Computed values

Cs5HF4 (I4/m, tetragonal) by PET-MAD-S 1.6 (machine-learned potential) -> volume per atom 27.9 Å3/atom
Fe4Pd2Pt3 (Fmm2, orthorhombic) by MACE-MPA-0 (machine-learned potential) -> volume per atom 14.3 Å3/atom
Mg5Rh4Pt (P4/mmm, tetragonal) by PET-MAD-S 1.6 (machine-learned potential) -> volume per atom 14.8 Å3/atom
Ge4Sn2SeTe5 (Cm, monoclinic) by MACE-MPA-0 (machine-learned potential) (remark: doubtful) -> volume per atom 29.3 Å3/atom
Hf2Mo2C3 (C2/m) by r²SCAN -> volume per atom 12.7 Å3/atom
AuO (C2/c, monoclinic) by GGA-PBEsol (remark: doubtful: it relaxed to a cell whose proportions differ from the given one's by over 8%) -> volume per atom 15.9 Å3/atom
ScSeS (P-1) by r²SCAN -> volume per atom 21.5 Å3/atom
TiTa2Mn3 (P4/mmm) by MACE-MPA-0 (machine-learned potential) -> volume per atom 14.0 Å3/atom
TiCu7Au2 (C2/m) by r²SCAN -> volume per atom 13.2 Å3/atom
AlGa2Si3P3 (Cm, monoclinic) by HSE06 -> volume per atom 20.4 Å3/atom
BaCeN2 (P63/mmc) by MACE-MPA-0 (machine-learned potential) -> volume per atom 19.0 Å3/atom
RbKPtTe2 (Imm2) by GGA-PBEsol -> volume per atom 33.0 Å3/atom
HfMoO4 (I41/amd) by r2SCAN+D3(BJ)-ATM -> volume per atom 10.3 Å3/atom
AlGa3S3Se (Cm) by PET-OMAD-S+D3(BJ) (machine-learned potential) -> volume per atom 21.0 Å3/atom
Sc2SbAsS6 (Pm, monoclinic) by LDA -> volume per atom 20.9 Å3/atom
InGaAl2B2Sb6 (P1, triclinic) by r2SCAN+D3(BJ) -> volume per atom 25.8 Å3/atom